{"formula": "In2O3:I (Ia-3, 4.17% of O sites, [I] = 1.9×10²¹ cm⁻³)", "case": "neutral dopants on a regular lattice, r2SCAN cell of the dopant-free crystal", "xc": "r2SCAN meta-GGA", "remark": "the same calculation in HSE06 missed its lab check", "change from spin-orbit coupling in the optical effective mass (undoped host with as many electrons in rigid bands) [%]": 0.0}
{"formula": "polar orthorhombic (Pca21) Hf0.5Zr0.5O2 with Ca on 6.25% of the cation sites and compensating vacancies on 3.12% of the O sites", "case": "(001) film at 0% biaxial strain, one quasi-random Hf15Zr15Ca2O62 cell, lowest unconstrained path found for polarization reversal in 32 formula units", "xc": "HSE06 on r2SCAN+rVV10 geometries", "remark": "not checked against measurements; the path passes a structure below both polar states", "switching barrier [meV per formula unit]": 32.1}
{"formula": "amorphous HfO2/amorphous InGaZn4O7 heterostructure", "case": "Zn atom (bonded to 4 O at 1.94 to 2.19 Å; 2.5 Å from the defect's centre; 1.1 Å into the amorphous InGaZn4O7 from the interface) at an O vacancy with added H (charge +3; 1.0 Å into the amorphous HfO2 from the interface) in a stack", "xc": "r2SCAN ΔSCF on HSE06 geometries", "remark": "atoms' shifts narrowly missed their lab check; one small model of the interface; includes a wider rearrangement of the stack; atoms move off their sites; the passivant doesn't stay bonded at the defect", "core-level Zn 2p binding-energy shift (relative to the same atom without the defect) [eV]": 0.67}
{"formula": "zircon-type HfSiO4", "case": "fluorine on the oxygen site, spin state with total moment 1 μB for defect charge 0 and 0 μB for defect charge -1", "xc": "HSE06 hybrid DFT", "remark": "one charge is never the lowest (negative U); such values missed their lab check", "emission width at 0 K (hole capture at charge -1) [eV]": 0.73}
{"formula": "V_Ga near the interface of pseudomorphic Al0.25Ga0.75N on GaN(0001)", "case": "Al0.25Ga0.75N side of interface 2, which is the N-polar (000-1) face of GaN, 1.0 Å in, 4 N nearest neighbours", "xc": "TASK", "remark": "one site in one model; one charge is only metastable; the defect moves or rebonds away from this site; a broken-symmetry spin state; the same calculation in HSE06 missed its lab check", "transition level above valence band of GaN (+2/+1) [eV]": -0.39}
{"formula": "4H-SiC(0001), with one H on each top Si atom", "case": "etch step (*C)SiF3 + HF(g) → *CH + SiF4(g) (HF breaking the last Si-C back bond; once the site has reacted with 2 HF), 0.98 nm² cell", "xc": "r2SCAN+rVV10", "remark": "on the hexagonally stacked one of this polytype's two terraces; other bonds change too; the saddle covers only a later part of the step", "computed gap of the thin slab with its surface states (at the transition state) [eV]": 1.55}
{"formula": "gas-phase protonolysis of the In–Cp bond in CpIn by CH3SH, giving In(CH3S) + CpH", "xc": "CCSD(T)//ωB97X-D3(BJ)", "reaction enthalpy at 298 K [kJ/mol]": 55.6}
{"formula": "α-cristobalite SiO2(101) surface with 4.9 single silanol groups per nm²", "case": "band of the Hf-O stretch of OH bonded to Hf (one mode per cell) at the reacting site after the step O-Hf(C5H5)(NMe2)(OH)* + H2O → O-Hf(C5H5)(OH)2* + HNMe2 (earlier: HfCp(NMe2)3 binds at O-H and loses NMe2 as HNMe2, then H2O replaces the grafted group's NMe2 with OH, releasing HNMe2), slab model with a cell area of 1.6 nm²", "xc": "DFT (PBEsol)", "remark": "not checked against measurements; the product may have lower forms; less sure, as it couples to atoms that were held; rough, from few k-points", "infrared intensity (per cell, summed over both in-plane directions) [km/mol]": 99}
{"formula": "Ga on As's site near the interface of Al2O3 on As-terminated GaAs(001)", "case": "1.5 Å into the GaAs from interface 2, the lower As-terminated (001) face of GaAs against Al2O3, at a site bonded to 1 Al + 1 As + 2 Ga", "xc": "TASK", "remark": "one site in one model; shallow levels aren't counted; includes a wider rearrangement of the stack", "stable charge with the Fermi level at the VBM of GaAs [e]": 1, "stable charge with the Fermi level at the CBM of GaAs [e]": -2}
{"formula": "bare β-Si3N4(0001)", "case": "N atom (bonded to N and O) of intact adsorbed N2O, coverage 0.67 per nm²", "xc": "r2SCAN on r2SCAN+rVV10 geometries", "remark": "the surface is metastable, as it has a lower form", "Bader charge of N (ground state) [e]": 0.23}
{"formula": "amorphous Ga-Zn oxide (Ga:Zn = 1:5)", "case": "Zn atom (with a share of the trapped electrons; neighbours O at 2.00, 2.05 and 2.12 Å; nearest metal Zn at 2.61 Å; 1.41 Å from the defect) at an O vacancy (charge 0; the missing O was bonded to 1 Ga and 3 Zn; nearest metals Zn at 1.4 Å, Zn at 1.8 Å, Zn at 1.9 Å, Ga at 3.0 Å and Zn at 3.4 Å)", "xc": "r2SCAN meta-GGA", "remark": "a learned potential made the glass; includes a lasting rearrangement of the glass", "gain of s electrons in the atom's sphere (relative to the same atom without the defect)": 0.05}
{"formula": "gaseous SiPhF3", "case": "name: trifluoro(phenyl)silane", "xc": "G0W0@ωB97X-D3(BJ)//ωB97X-D3(BJ)", "binding energy of occupied level 13 (counted from the highest, with levels of like energy grouped) [eV]": 18.0, "binding energy of occupied level 14 (counted from the highest, with levels of like energy grouped) [eV]": 18.1, "binding energy of occupied level 15 (counted from the highest, with levels of like energy grouped) [eV]": 19.7}
{"formula": "gaseous HfCl2(OH)2", "case": "name: dichlorodihydroxohafnium", "xc": "G0W0@ωB97X-D3(BJ)//ωB97X-D3(BJ)", "remark": "not checked against measurements", "binding energy of occupied level 7 (counted from the highest, with levels of like energy grouped) [eV]": 13.1, "binding energy of occupied level 8 (counted from the highest, with levels of like energy grouped) [eV]": 13.3, "binding energy of occupied level 9 (counted from the highest, with levels of like energy grouped) [eV]": 17.6, "binding energy of occupied level 10 (counted from the highest, with levels of like energy grouped) [eV]": 18.0, "binding energy of occupied level 11 (counted from the highest, with levels of like energy grouped) [eV]": 24.3, "binding energy of occupied level 12 (counted from the highest, with levels of like energy grouped) [eV]": 31.0}
{"formula": "second transition state in the aqueous cleavage of the Si-Si bond of Si(OH)3-SiH2PH2 (a cluster model of phosphorus-doped silicon) by OH⁻", "case": "3 further explicit waters, etchant at 1 mol/L, associative path; at this point: Si-Si breaks", "xc": "ωB97M-V/SMD//B3LYP-D4", "Si-Si Wiberg bond order (bond to the leaving group)": 0.41, "intrinsic atomic orbital charge on the central Si [e]": 1.77, "intrinsic atomic orbital charge on the leaving Si [e]": -0.09}
{"formula": "the reaction RhF6* → RhF5* + F* on Al/Rh-terminated RhAl(110) precovered with 3.0 CH3CH(CH2)CH3 per nm²", "case": "1.01 nm² cell", "xc": "RPBE//rev-vdW-DF2", "remark": "further bonds break past the saddle", "energy of the transition state relative to the gas-phase reactant [eV]": -5.62}
{"formula": "Nb", "sg": "Im-3m, no. 229", "case": "manganese replacing niobium at the 71-degree mixed (1/2)⟨111⟩ dislocation, b = 1/2⟨111⟩, line direction ⟨111⟩, slip plane (110), defect spacing of 8.5 Å along the line", "xc": "DFT (PBEsol)", "remark": "the same calculation in r2SCAN missed its lab check in other metals", "binding energy to the dislocation (positive if they attract) [eV]": 0.68}
{"formula": "amorphous HfO2 with 6.7 OH per nm²", "case": "Cl atom (in Cl3Ge; bonded to Ge; one of 3 alike) of reacted GeCl4 (split into Cl3Ge (on O) and Cl (on Hf)), coverage 0.84 per nm²", "xc": "HSE06 ΔSCF on r2SCAN+rVV10 geometries", "remark": "its lab check passed, but had no case like this; one small patch, and a learned potential made the glass; other products may be lower", "core-level Cl 2p3/2 binding energy (from the vacuum level of the adsorbate-free surface, calibrated to one measured line) [eV]": 204.74}
{"formula": "clean AlN(10-10)", "case": "surface N atom (bonded to 3 Al, and to Si of the adsorbate; 0.1 Å above the adsorbate-free surface's top heavy atom) beside reacted SiH3(NMe2) (split into C2H8NSi (on Al and N) and H (on Al)), coverage 1.08 × 10¹⁴ cm⁻²", "xc": "PBEsol ΔSCF on r2SCAN+rVV10 geometries", "remark": "its lab check passed, but had no case like this; other products may be lower", "core-level N 1s binding energy (from the vacuum level of the adsorbate-free surface, calibrated to one measured line) [eV]": 402.26, "core-level N 1s binding-energy shift (relative to the substrate's own line) [eV]": 0.90}
{"formula": "the gas-phase dissociation GaMe3(py) → GaMe2(py) + CH3", "case": "py: pyridine", "xc": "r2SCAN-D4//ωB97X-D3(BJ)", "remark": "not checked against measurements", "bond dissociation energy at 0 K [eV]": 2.73}
{"formula": "initially clean NiSi(010) (Pnma setting, b the shortest axis) after adsorption of 0.9 S/nm²", "case": "reaction 1/2 S2(g) → S(surface), in-plane supercell area: 1.13 nm2", "xc": "rev-vdW-DF2//r2SCAN+rVV10", "remark": "not checked against measurements; a rebuilt layer, which a real surface needn't reach; the starting surface has a lower form", "mean reaction energy (from zero up to this coverage) [eV]": -2.65}
{"formula": "the reaction HCHO* → HCO* + H* on Mo(110) precovered with 8.9 Cl per nm²", "case": "1.12 nm² cell", "xc": "rev-vdW-DF2", "remark": "the layer rearranges into a higher form than its reference, and a lower one may exist", "C-H distance in the transition state (breaking bond) [Å]": 1.73, "magnitude of the transition state's imaginary frequency (rigid slab) [cm-1]": 882, "net Bader charge on the adsorbate in the transition state [e]": -1.09, "zero-point correction to the forward barrier [eV]": -0.15}
{"formula": "Pd", "sg": "Fm-3m, no. 225", "case": "stretched along [100], otherwise unconstrained", "xc": "DFT (PBEsol)", "remark": "past the first instability in r2SCAN", "true tensile stress (at 22.5% tensile strain) [GPa]": 24.3, "true tensile stress (at 25% tensile strain) [GPa]": 25.7, "true tensile stress (at 27.5% tensile strain) [GPa]": 26.8, "true tensile stress (at 30% tensile strain) [GPa]": 27.6, "true tensile stress (at 32.5% tensile strain) [GPa]": 28.1, "true tensile stress (at 35% tensile strain) [GPa]": 28.4}
{"formula": "Ni2Si (nickel silicide)", "sg": "Pnma, no. 62", "case": "one B atom captured by the Ni monovacancy, minimum-energy site among the crystallographically distinct Ni positions", "xc": "r2SCAN meta-GGA", "remark": "not checked against measurements; includes the vacancy's move to another kind of site", "log10 of the vacancies per host atom needed to trap half of the B (100 °C)": -10.9, "log10 of the vacancies per host atom needed to trap half of the B (400 °C)": -6.3, "log10 of the vacancies per host atom needed to trap half of the B (800 °C)": -4.1}
{"formula": "wurtzite ZnO", "sg": "P6_3mc, no. 186", "case": "tin on the zinc site adjacent to silver on the zinc site, charge +2, spin 1/2, about C1 symmetry, nucleus: O with 2 Zn at 1.95 to 1.99 Å, 1 Ag at 2.08 Å and 1 Sn at 2.15 Å, 2.08 Å from the atom with the most spin", "xc": "r2SCAN on HSE06 geometries", "quadrupole coupling eQVzz/h of ¹⁷O [MHz]": -0.74, "net spin on the atom (in its Voronoi cell) [electrons]": 0.085}